| Formula | Symmetry | System | Functional | Remark | Result |
|---|---|---|---|---|---|
| tetragonal Mo₂TiB₂ (201) | P4/mbm, no. 127 | slab: large | r2SCAN | - | r²SCAN adsorption energy of C 1.71 eV; r²SCAN adsorption energy of O -1.90 eV; E_ads(C) − E_ads(O) (r2SCAN) 3.62 eV |
| cubic Al₄Ni₃CoMn₈ (100) | P4̄3m, no. 215 | - | r2SCAN | - | surface energy σ 1.94 J/m^2 |
| monoclinic Zr₂₄CaNa₉N₃₆ | Pm, no. 6 | Hᵢ center | r2SCAN | - | binding energy E_b of one inserted H atom 2.02 eV; change in cell volume induced by one extra hydrogen atom -1.5 Å^3; H-induced change in net cell magnetic moment (one atom added) 0.00 μ_B |
| rhombohedral Mg₂Ag₂O₃ | R3̄m, no. 166 | face: (0 0 1) | r2SCAN | - | {001} Wulff area fraction 2 % |
| cubic WKO₃ (310) | Pm3̄m, no. 221 | - | r2SCAN | - | surface energy σ 1.18 J/m^2 |
| monoclinic MgLaB₅O₁₀ | P2₁/c, no. 14 | - | r2SCAN | - | bulk elastic modulus 155 GPa |
| monoclinic V₃Ni₄Mg₇O₁₆ | P2/m, no. 10 | - | HSE06 | the magnetic order is undecided | highest magnetic moment on any atom 1.67 μ_B; volume magnetization μ_0M 0.12 T; energetic preference for ferromagnetism over the lowest-lying alternative ordering -69 meV per magnetic atom |
| trigonal BiSiBO₅ | P3₁, no. 144 | Sr_Bi center | r²SCAN, against HSE06's band edges | - | acceptor CTL w.r.t. VBM 1.09 eV; deepest defect level measured from the nearest band edge 1.09 eV |
| Rb2ZnH4 | Pnma | - | r2SCAN | - | atomic volume 18.4 Å^3/atom |
| tetragonal ScMgCu₂Ba₄O₅TeSeF | P4/nmm, no. 129 | - | HSE06+D3 | - | formation enthalpy -2.57 eV atom⁻¹ |
| Ti4GaN2 | Cmcm | - | r2SCAN | - | total magnetic moment per atom 0.00 μB/atom |
| triclinic MoSn₂La₁₂SrO₂₄ | P1̄, no. 2 | - | r2SCAN | - | formation enthalpy -3.23 eV atom⁻¹ |